Crystal, Symmetry, System, Method, Result
Cu2ZnSiTe4, Pc, -, hybrid DFT (HSE06), net magnetization 0.00 Bohr magnetons per atom
YNb3O6, P63/mcm, -, DFT (r2SCAN), atomic volume 12.8 Å^3/atom
GaSnSbO6, P4_2nm, -, DFT (r2SCAN), atomic volume 11.2 Å^3/atom
Pd4Ag3Hg, Amm2, "(100)-oriented surface, sites: 1", "RPA, on RPBE's structures", E_ads(O) from the RPA 1.35 eV; RPA adsorption energy of OH 0.51 eV; adsorption energy difference (O minus OH) in the random phase approximation 0.84 eV
CuInTe2, P4_12_12, (001)-oriented surface, r2SCAN+rVV10, surface formation energy 0.43 J/m^2
LuZrN2, P4/nmm, -, DFT (r2SCAN), atomic volume 12.6 Å^3/atom
MnNi2, Immm, "(110)-oriented surface, slab: large", DFT (r2SCAN), carbon adsorption energy calculated with the r²SCAN functional 2.03 eV; oxygen adsorption energy calculated with the r²SCAN functional -0.46 eV; carbon adsorption energy minus oxygen adsorption energy with the r2SCAN meta-GGA functional 2.49 eV
TaNbN2, Imm2, dilute Cu solute, DFT (r2SCAN), ΔH_sol(Cu) 2.49 eV; Cu solution enthalpy at saturation 2.49 eV; ΔV per Cu atom -1.8 Å³; heat of solution at saturation minus that from the element 0.00 eV
BaReF6, R-3m, -, DFT (r2SCAN), bulk modulus B 58 GPa
MgAuGa, Pnma, (100) surface, DFT (r2SCAN), surface formation energy 0.85 J/m^2
Y2NiRu, Fm-3m, -, DFT (r2SCAN), bulk modulus B 100 GPa
KAcTe2, R-3m, neutral vacancy on the Te sublattice (VTe), r2SCAN+rVV10, total magnetic moment change ΔM upon vacancy formation 0.00 μ_B
Ca4YTe5, I4/mmm, -, r2SCAN+rVV10, crystallographic density Dx 4.73 g/cc; E_hull (compound itself excluded from the hull) 15 meV per atom; cohesive energy 4.40 eV atom⁻¹; density of states at the Fermi level 0.19 per eV per atom
Ca4Ga6O12(O2), Cmc2_1, -, DFT (r2SCAN), self-trapping energy EST of a hole 1.61 eV; self-trapped hole level depth 3.12 eV; O-centered hole polaron level depth 3.12 eV
KAlO(TeO3), Cmc2_1, -, hybrid DFT (HSE06), computed energy band gap 4.84 eV
Y2Si(AsF6)4F6, C2/m, -, DFT (r2SCAN), atomic volume 13.2 Å^3/atom
PbY2O2, I4/mmm, (102)-oriented surface, DFT (r2SCAN), surface formation energy 0.86 J/m^2
Na4TiO4, Cmcm, (110)-oriented surface, DFT (r2SCAN), ionization potential (IP) 3.76 eV
pyrochlore Gd2Mn2O7, -, -, DFT (r2SCAN), bulk modulus B 207 GPa
BaSrSn, Pnma, -, DFT (PBEsol), bulk modulus B 26 GPa
KNa2Sb, Fm-3m, -, r2SCAN+rVV10, atomic volume 28.2 Å^3/atom
Ag2Mg2O3, R-3m, -, DFT (r2SCAN), atomic volume 11.3 Å^3/atom
SbB3O6, R3, -, hybrid DFT (HSE06), net magnetization 0.00 Bohr magnetons per atom
Cu5AuGa2Al4O12, P2/m, -, HSEsol, net magnetization 0.00 Bohr magnetons per atom